DFT results

1. monoclinic hafnium(IV) oxide, barium-tin pair (Ba_Hf–Sn_Hf): PBE0 (remark: some electrons of Ba_Hf–Sn_Hf(-4) may be the host's own; the host may rearrange around Ba_Hf–Sn_Hf(-4)) E_bind (isolated defects minus complex) for (Ba_Hf–Sn_Hf)⁻⁴ formed from Ba_Hf⁻² + Sn_Hf⁻² -0.49 eV